Crystal	Case	Method	Remark	Result
α-cristobalite SiO2(101) with 4.9 single silanols per nm²	band of the Si-O stretch of OH bonded to Si (mixed with the motion of the slab's own bonds; 2 modes per cell) at the reacting site before the step O-HfBr3* + NH3 → O-HfBr2(NH2)* + HBr (earlier: HfBr4 binds at O-H and loses Br as HBr), 1.6 nm² cell	rev-vdW-DF2	-	mean bond distance of the stretching bonds 1.629 Å
rearranged form of amorphous HfO2 with F, then modified (O replaced by 2 F: 2.5 per nm²)	recoil ejection of HfF4 from the surface, kick along the outward normal to the group HfF4 as a whole with ligands that it shared with its neighbours, which has 1 Hf-F, 1 Hf-O and 3 F-Hf bonds to the surface and whose Hf lies 1.86 Å below the highest atom, 1.19 nm² cell at 0 K	r2SCAN	a learned potential made the glass	average QTAIM charge of the F atoms directly bonded to it before the impulse -0.79 e; average QTAIM charge of the Hf atoms directly bonded to it before the impulse 2.74 e; average QTAIM charge of the O atoms directly bonded to it before the impulse -1.23 e